DFT results

Crystal & System & Theory & Remark & Transition level above valence band of Si (+2/0) [eV] \\
\hline
P_Si + H near the HfSiO4/Si(001) interface & top interface HfSiO4/Si(001), no. 1, 3.2 Å on the Si side & r2SCAN & one site in one model; its depth differs with its charge; the same calculation in HSE06 missed its lab check & 0.33 \\